Calculated properties

ordered Sn0.5Ge0.5O2 (Cmmm), neutral Sn_Ge, relative to the pure elements, supercell of 24 atoms
functional: SCAN
remark: doubtful: it includes the strain energy of another functional's geometry
formation energy: -0.20 eV